| crystal | space group | system | theory | remark | result |
|---|---|---|---|---|---|
| triclinic Mg23Sb2Se15S8(10-1) surface | P1 | - | r2SCAN meta-GGA | may be polar | surface energy per unit area 0.7 J m-2 |
| orthorhombic SnTi2O5 | Cmcm | - | HSE06 hybrid DFT | - | calculated smallest direct gap 2.38 eV; calculated E_gap with SO coupling 2.38 eV; density 3.28 g cm⁻³; ΔE vs. competing phases 154 meV/atom |
| tetragonal Sn3Ni4Zr3 | I-4m2 | elements: metals | r2SCAN meta-GGA | another defect is cheaper | minimum anti-site pair energy 3.40 eV |
| tetragonal Cu2Ta2Hf2Ge2Si4SeS | P4mm | - | r2SCAN meta-GGA | - | weighted surface energy of the Wulff shape 0.61 J m-2; area fraction of the dominant facet family in the Wulff shape 74 %; flatness of the equilibrium crystal shape 5.91; elongation of the Wulff shape 1; sphericity (Wulff construction) 0.58; formation energy at a particle size of 5 nm -0.520 eV per atom |
| Ra3Sn2Te6 | R-3c | compare: mixture | RPBE against the same mixture relaxed again | - | energy above the competing-phase mixture (RPBE) 35 meV/atom |
| tetragonal PtCo4B3(101) surface | I4/mcm | - | r2SCAN meta-GGA | perhaps lowered by a distortion | surface energy per unit area 1.8 J m-2 |
| MgNiTe | F-43m | - | HSE06 hybrid DFT | - | calculated Eg 0.0 eV |
| Ti3C | P-6m2 | (0001) surface | r2SCAN meta-GGA | - | surface energy per unit area 2.0 J m-2 |
| cubic Be2NiCo | Fm-3m | - | r2SCAN meta-GGA | - | net magnetic moment μ 0.0 Bohr magnetons per atom |
| tetragonal palladium difluoride | I4/m | - | r2SCAN meta-GGA | - | flatness of the equilibrium crystal shape 1; elongation of the Wulff shape 1.63 |
| tetragonal Zn4Hg4Fe17Mg | P4/m | - | a learned potential, on slabs that it relaxed and DFT didn't | - | weighted surface energy ⟨γ⟩ from the Wulff construction (slabs optimised with an ML potential, not with DFT) 1.49 J m-2; area fraction of the dominant facet family in the Wulff shape (MLIP-relaxed slabs, no DFT relaxation) 47 %; Wulff shape flatness (MLIP-relaxed slabs, no DFT relaxation) 1; elongation of the equilibrium crystal shape from slabs relaxed with a machine-learned potential rather than DFT 1.27; sphericity Ψ of the Wulff construction from slabs optimized with a machine-learned interatomic potential and not with DFT 0.93 |
| hexagonal Y6Ge17 | P-62m | - | r2SCAN meta-GGA | - | formation enthalpy -0.4 eV per atom |
| ScPd2 | P6222 | - | r2SCAN+rVV10 | - | net magnetic moment μ 0.0 Bohr magnetons per atom |
| Pd38Zn6As | Amm2 | - | r2SCAN meta-GGA | the magnetic order is undecided | maximum atomic magnetic moment μ_max 0.40 μ_B; magnetization 0.10 T; absolute value of the spin polarization at EF 35 % |
| tetragonal Pb6Pd2Ir | I4/mcm | - | r2SCAN meta-GGA | - | net magnetic moment μ 0.0 Bohr magnetons per atom |
| Mn8SnC4 | I4/m | - | r2SCAN meta-GGA | - | density 6.84 g cm⁻³; ΔE vs. competing phases 44 meV/atom; cohesive energy per atom 4.62 eV per atom; density of states at the Fermi level 0.33 per eV per atom |